Simulation summary

compound  case  method  remark  energy of the heaped or upright form relative to the flat-lying form [eV]
Mg_4/1T-HfS₂ (monolayer)  before reaction with the surface  r2SCAN+rVV10  this method missed its lab check; the flat form isn't level  -0.21